[HSE06 hybrid DFT] one water molecule incorporated either molecularly or dissociatively (two OH) in amorphous GaZnO of composition Ga:Zn = 1:1, Fermi level at the conduction band minimum, against water vapour (remark: a learned potential made the glass; not checked against measurements, and a related check on crystals missed; without dispersion): standard deviation over sites beside voids of the formation energy (charge 0, as two hydroxyls) = 0.44 eV, standard deviation over sites beside voids of the formation energy (charge 0, as a whole molecule) = 0.21 eV
[HSE06 hybrid DFT] one water molecule incorporated either molecularly or dissociatively (two OH) in amorphous InGaO of composition In:Ga = 2:1, Fermi level at the conduction band minimum, against water vapour (remark: a learned potential made the glass; not checked against measurements, and a related check on crystals missed; without dispersion): standard deviation over sites beside voids of the formation energy (charge 0, as two hydroxyls) = 0.39 eV, standard deviation over sites beside voids of the formation energy (charge 0, as a whole molecule) = 0.57 eV